First-principles data

SevenNet-l3i5 (machine-learned potential) gives ZnPtBa2N in P4/mmm a V/N of 25.6 Å^3/atom.
DFT-r2SCAN gives Ac3KCs2Te6 in C2/m (remark: doubtful) an effective mass of electrons of 0.51 m₀.